DFT results

Cu substituting for Ni at the Σ5 (310)[001] symmetric tilt grain boundary in fluorite NiSi2, segregation site: most compressed Ni, boundary area per solute atom = 0.92 nm² by r²SCAN (remark: not checked against measurements) -> segregation energy from substitutional solution in the NiSi2 bulk (negative when the solute is bound) -0.32 eV
Ru substituting for Ni at the coincidence interface of Si-terminated NiSi2(111) with O-terminated α-quartz SiO2(0001), A = 0.88 nm² per solute, coincidence lattice of 7:4 surface meshes, azimuthal rotation 19.1°, SiO2 strained by 2.4% and 2.4% by PBEsol (remark: not checked against measurements; an idealized interface, with no sites tried inside the SiO2; the partner has distorted) -> ΔE_seg for the lowest-energy segregation site, bulk NiSi2 substitutional reference (negative = attractive) -0.01 eV